Calculations on Ba₂O₈Sn₃ in No. 12 with PBEsol yield an E_form of -2.2 eV per atom. With r2SCAN+rVV10, we obtain for the (001) face of Au₂BaSe₄Si in No. 23 (4.1 Å film) (remark: doubtful: it includes the strain energy of another functional's geometry) a surface energy γ of 0.5 J/m2. With HISS, we obtain for the (010) face of Co₂Ge₃RhSc₃ in No. 38 (16.6 Å film) (remark: doubtful: it includes the strain energy of another functional's geometry) a surface energy γ of 2.3 J/m2. With HSE06, we obtain for the (11-20) surface of InAl4As4Sb in R3m (4.1 Å film) a calculated minimum direct band gap of 2.573 eV. Calculations on stannite-type Cu₂Se₄SnZn with HISS yield a calculated widest gap in the density of states around EF of 1.206 eV and a calculated energy gap between occupied and unoccupied states of 1.206 eV. When Cu2Se4SnZn (tetragonal, I-4) is measured, the band gap is 1.0 eV. Calculations on Si on the C site in CSc₂ in No. 164 (1 in 9) with PBEsol yield a ΔE_sub of 1.6 eV. With PBEsol+U, we obtain for MgNi₄O₈ in No. 166 (remark: not the ground state) a maximum local spin moment of 1.709 μ_B. With PBEsol, we obtain for vanadium on the Mo site in Chevrel-phase Mo₆NpSe₈ (1 in 12) a net μ_spin per cell of 7.334 μ_B and a maximum local spin moment of 3.514 μ_B. With r2SCAN, we obtain for a neutral Zr monovacancy in Co₄TaZr in No. 216 (24-atom cell) (remark: doubtful) a net μ_spin per cell of 20.04 μ_B. With PBEsol, we obtain for neutral antisite Ge on the Ni sublattice in GeNi₃ in No. 194 (24-atom cell) a D(E) averaged from about 0.4 eV below to about 0.4 eV above EF of 0.659 states/eV per atom. With HSE06, we obtain for AlBN₂ in No. 160 an a-axis length of 2.841 Å and a c-axis lattice parameter of 13.95 Å. With r2SCAN, we obtain for CdHg3S2Te2 in R3m an a-axis length of 4.417 Å, a c-axis lattice parameter of 43.37 Å, a density of 7.026 g/cm³, an average nearest-neighbor distance of 2.656 Å and a smallest interatomic separation of 2.544 Å.